First-principles data

Compound, Space group, System, Functional, Remark, Result
MgO (magnesium oxide), -, "interstitial F (F_i) diffusion, q=+1", r2SCAN, At the highest saddle the closed shell isn't the lowest electronic state; this method missed its lab check, migration barrier (in all three dimensions) 2.46 eV
cubic NiBiSe(110), #198, half a layer of Se termination above Ni, r2SCAN, -, tensile surface stress averaged over directions 1.4 N/m